{"formula": "trigonal InGa5N5Sb", "sg": "P3m1, trigonal", "xc": "PBEsol", "density of states within about 0.4 eV of the Fermi level [states/eV per atom]": 0.126}
{"formula": "monoclinic Mg4BiAsN6", "sg": "Cm, monoclinic", "xc": "r2SCAN", "static permittivity": 9.9}